First-principles data

According to r2SCAN meta-GGA, a Ga atom (bonded to 5 O; 2.85 Å from the defect) at interstitial H (charge +1; as a hydroxyl; nearest metals In at 2.6 Å, In at 2.7 Å, In at 2.8 Å, Ga at 2.8 Å and In at 3.0 Å) in a-InGaZnO (In:Ga:Zn = 3:1:1) (remark: such values missed their lab check; a learned potential made the glass) has a ⁷¹Ga quadrupolar coupling constant C_Q of 15.1 MHz and an EFG asymmetry parameter η of 0.37.

At the HSE06 on r²SCAN geometries level, a Ga atom (bonded to 4 O; 3.53 Å from the defect) at an O vacancy holding one H (charge +1; as H on metal; the missing O was bonded to 1 In and 2 Ga; nearest metals Ga at 1.8 Å, Ga at 2.2 Å, In at 2.5 Å, Ga at 2.8 Å and In at 3.6 Å) in amorphous In-Ga-O with In:Ga = 1:1 (remark: such values missed their lab check; a learned potential made the glass) shows a ⁷¹Ga quadrupolar coupling constant C_Q of 16.8 MHz.

According to HSE06 on r²SCAN geometries, a Ga atom (bonded to 4 O at 1.83 to 1.93 Å) in a-InGaZnO (In:Ga:Zn = 2:2:1) (defect-free, melt-quenched sample 8) (remark: such values missed their lab check; a learned potential made the glass) has a ⁷¹Ga quadrupolar coupling constant C_Q of 12.6 MHz.

According to LAK on r²SCAN geometries, a Ga atom (bonded to 5 O; 2.55 Å from the defect) at interstitial H (charge -1; as a hydroxyl; nearest metals Ga at 2.6 Å, Zn at 2.6 Å, Zn at 2.8 Å, In at 2.9 Å and In at 3.1 Å) in non-crystalline InGaZnO4 (remark: such values missed their lab check; a learned potential made the glass; metals trap two of the electrons, and in HSE06 such forms are almost never as stable as charge +1) has a ⁷¹Ga quadrupolar coupling constant C_Q of -15.4 MHz.

According to HSE06 on r²SCAN geometries, a Ga atom (bonded to 5 O; 3.85 Å from the defect) at interstitial H (charge -1; as H on metal; nearest metals Ga at 1.7 Å, Zn at 1.7 Å, Ga at 2.5 Å, Zn at 2.7 Å and Ga at 3.0 Å) in amorphous In-Ga-Zn oxide (In:Ga:Zn = 1:2:1) (remark: such values missed their lab check; a learned potential made the glass; usually not the lowest form at this charge; includes a lasting rearrangement of the glass) has a ⁷¹Ga quadrupolar coupling constant C_Q of -10.9 MHz.

At the HSE06 on r²SCAN geometries level, a Ga atom (bonded to 5 O; 3.81 Å from the defect) at an O vacancy (charge +2; the missing O was bonded to 2 Ga and 2 Zn; nearest metals Ga at 2.2 Å, Ga at 2.4 Å, Zn at 2.5 Å, Zn at 2.7 Å and Ga at 3.0 Å) in amorphous Ga-Zn oxide (Ga:Zn = 5:1) (remark: such values missed their lab check; a learned potential made the glass; includes a lasting rearrangement of the glass) shows a ⁷¹Ga quadrupolar coupling constant C_Q of -11.4 MHz.

According to LAK on r²SCAN geometries, a Ga atom (bonded to 5 O; 3.83 Å from the defect) at interstitial H (charge -1; as H on metal; nearest metals Zn at 1.9 Å, In at 1.9 Å, Ga at 2.6 Å, In at 2.8 Å and Zn at 2.8 Å) in amorphous In-Ga-Zn oxide (In:Ga:Zn = 1:3:2) (remark: such values missed their lab check; a learned potential made the glass; usually not the lowest form at this charge; includes a lasting rearrangement of the glass; the sign means little, as η is near 1) has a ⁷¹Ga quadrupolar coupling constant C_Q of 20.2 MHz.

According to r2SCAN meta-GGA, a Ga atom (bonded to 4 O; 3.52 Å from the defect) at an O vacancy holding one H (charge +1; as H on metal; the missing O was bonded to 1 In and 2 Ga; nearest metals Ga at 1.7 Å, In at 2.2 Å, Ga at 2.4 Å, Ga at 2.7 Å and Ga at 3.5 Å) in amorphous In-Ga-O with In:Ga = 3:1 (remark: such values missed their lab check; a learned potential made the glass) has a ⁷¹Ga quadrupolar coupling constant C_Q of -13.9 MHz and an EFG asymmetry parameter η of 0.88.

According to LAK on r²SCAN geometries, a Ga atom (bonded to 4 O; 3.09 Å from the defect) at an O vacancy (charge 0; the missing O was bonded to 3 In and 1 Zn; nearest metals Zn at 1.8 Å, In at 2.1 Å, In at 2.6 Å, In at 2.7 Å and Ga at 3.1 Å) in amorphous In-Ga-Zn oxide (In:Ga:Zn = 4:2:3) (remark: such values missed their lab check; a learned potential made the glass) has a ⁷¹Ga quadrupolar coupling constant C_Q of 21.5 MHz.

At the HSE06 on r²SCAN geometries level, a Ga atom (bonded to 4 O; 2.39 Å from the defect) at interstitial H (charge -1; as a hydroxyl; nearest metals Ga at 2.4 Å, In at 2.8 Å, In at 3.0 Å, In at 3.1 Å and In at 3.1 Å) in a-InGaZnO (In:Ga:Zn = 10:1:1) (remark: such values missed their lab check; a learned potential made the glass; metals trap two of the electrons, and in HSE06 such forms are almost never as stable as charge +1; includes a lasting rearrangement of the glass) shows a ⁷¹Ga quadrupolar coupling constant C_Q of 12.4 MHz.

According to HSE06 on r²SCAN geometries, a Ga atom (with a share of the trapped electrons; neighbours O at 1.88, 1.94, 2.04 and 2.07 Å; nearest metal Ga at 2.60 Å; 1.63 Å from the defect) at an O vacancy (charge 0; the missing O was bonded to 3 Ga; nearest metals Ga at 1.4 Å, Ga at 1.6 Å, Ga at 2.1 Å, Ga at 3.0 Å and Ga at 3.4 Å) in non-crystalline Ga2O3 (remark: such values missed their lab check; a learned potential made the glass) has a ⁷¹Ga quadrupolar coupling constant C_Q of -22.0 MHz and an EFG asymmetry parameter η of 0.15.

According to LAK on r²SCAN geometries, a Ga atom (neighbours O at 1.78, 1.84 and 1.85 Å; H at 1.67 Å; nearest metal Ga at 2.76 Å; 1.67 Å from the defect) at an O vacancy holding one H (charge +1; as H on metal; the missing O was bonded to 3 Ga; nearest metals Ga at 1.7 Å, Ga at 2.0 Å, Ga at 2.7 Å, Zn at 3.2 Å and Zn at 3.2 Å) in amorphous Ga-Zn-O with Ga:Zn = 1:1 (remark: such values missed their lab check; a learned potential made the glass) has a ⁷¹Ga quadrupolar coupling constant C_Q of 19.9 MHz and an EFG asymmetry parameter η of 0.88.

According to LAK on r²SCAN geometries, a Ga atom (with a share of the trapped electrons; neighbours O at 1.84, 1.96 and 2.04 Å; nearest metal In at 2.66 Å; 1.62 Å from the defect) at an O vacancy holding one H (charge -1; as H on metal; the missing O was bonded to 3 In and 1 Zn; nearest metals Ga at 1.6 Å, In at 1.7 Å, In at 2.4 Å, Zn at 3.0 Å and In at 3.6 Å) in a-InGaZnO (In:Ga:Zn = 2:1:1) (remark: such values missed their lab check; a learned potential made the glass; metals trap two of the electrons, and in HSE06 such forms are almost never as stable as charge +1) has a ⁷¹Ga quadrupolar coupling constant C_Q of -26.9 MHz and an EFG asymmetry parameter η of 0.74.

According to HSE06 on r²SCAN geometries, a Ga atom (bonded to 5 O; to 4 O without the defect; 2.67 Å from the defect) at an O vacancy (charge 0; the missing O was bonded to 3 Ga; nearest metals Ga at 1.4 Å, Ga at 1.5 Å, Ga at 2.3 Å, Ga at 2.7 Å and Ga at 3.4 Å) in amorphous In-Ga oxide (In:Ga = 1:5) (remark: such values missed their lab check; a learned potential made the glass; includes a lasting rearrangement of the glass) has a ⁷¹Ga quadrupolar coupling constant C_Q of 21.0 MHz.

According to r2SCAN meta-GGA, a Ga atom (with a share of the trapped electrons; neighbours O at 1.98, 2.04, 2.06 and 2.09 Å; nearest metal Zn at 2.57 Å; 1.59 Å from the defect) at an O vacancy (charge 0; the missing O was bonded to 1 In, 1 Ga and 2 Zn; nearest metals Ga at 1.6 Å, Zn at 1.7 Å, In at 2.4 Å, Zn at 2.6 Å and Zn at 3.3 Å) in a-InGaZnO (In:Ga:Zn = 1:1:4) (remark: such values missed their lab check; a learned potential made the glass) has a ⁷¹Ga quadrupolar coupling constant C_Q of 22.7 MHz and an EFG asymmetry parameter η of 0.34.

According to r2SCAN meta-GGA, a Ga atom (bonded to 4 O; 3.72 Å from the defect) at an O vacancy holding one H (charge +1; as H on metal; the missing O was bonded to 3 Ga; nearest metals Ga at 1.8 Å, Ga at 2.0 Å, Ga at 2.2 Å, Ga at 3.1 Å and Zn at 3.1 Å) in a-InGaZnO (In:Ga:Zn = 1:4:1) (remark: such values missed their lab check; a learned potential made the glass; the sign means little, as η is near 1) has a ⁷¹Ga quadrupolar coupling constant C_Q of -26.7 MHz and an EFG asymmetry parameter η of 0.92.

At the HSE06 on r²SCAN geometries level, a Ga atom (neighbours O at 1.89, 1.90, 2.02 and 2.02 Å; H at 1.68 Å; nearest metal Zn at 2.72 Å; 1.68 Å from the defect) at interstitial H (charge -1; as H on metal; nearest metals Ga at 1.7 Å, Zn at 2.0 Å, Zn at 2.4 Å, Zn at 2.8 Å and Zn at 3.2 Å) in a-InGaZnO (In:Ga:Zn = 2:1:3) (remark: such values missed their lab check; a learned potential made the glass; usually not the lowest form at this charge) shows a ⁷¹Ga quadrupolar coupling constant C_Q of 26.6 MHz and an EFG asymmetry parameter η of 0.39.

According to LAK on r²SCAN geometries, a Ga atom (bonded to 4 O; to 5 O without the defect; 2.32 Å from the defect) at an O vacancy (charge +2; the missing O was bonded to 2 In and 1 Ga; nearest metals In at 2.2 Å, Ga at 2.3 Å, In at 2.6 Å, In at 3.0 Å and Ga at 3.4 Å) in a-InGaZnO (In:Ga:Zn = 3:2:1) (remark: such values missed their lab check; a learned potential made the glass) has a ⁷¹Ga quadrupolar coupling constant C_Q of -12.2 MHz.

According to HSE06 on r²SCAN geometries, a Ga atom (bonded to 4 O; 2.07 Å from the defect) at an O vacancy (charge +2; the missing O was bonded to 3 In and 1 Ga; nearest metals Ga at 2.1 Å, In at 2.5 Å, In at 2.5 Å, In at 2.6 Å and Zn at 2.8 Å) in a-InGaZnO (In:Ga:Zn = 4:1:1) (remark: such values missed their lab check; a learned potential made the glass; the sign means little, as η is near 1) has a ⁷¹Ga quadrupolar coupling constant C_Q of 21.2 MHz.

At the LAK on r²SCAN geometries level, a Ga atom (bonded to 4 O; 3.72 Å from the defect) at an O vacancy (charge 0; the missing O was bonded to 2 In, 1 Ga and 1 Zn; nearest metals Ga at 1.7 Å, Zn at 1.7 Å, In at 2.5 Å, In at 3.0 Å and Ga at 3.5 Å) in a-InGaZnO (In:Ga:Zn = 5:1:3) (remark: such values missed their lab check; a learned potential made the glass) shows a ⁷¹Ga quadrupolar coupling constant C_Q of 10.5 MHz.

At the LAK on r²SCAN geometries level, a Ga atom (bonded to 5 O; 3.32 Å from the defect) at an O vacancy (charge +2; the missing O was bonded to 3 In and 1 Ga; nearest metals Ga at 2.1 Å, In at 2.2 Å, In at 2.6 Å, In at 2.6 Å and Ga at 3.3 Å) in amorphous In-Ga-O with In:Ga = 2:1 (remark: such values missed their lab check; a learned potential made the glass) shows a ⁷¹Ga quadrupolar coupling constant C_Q of -9.6 MHz.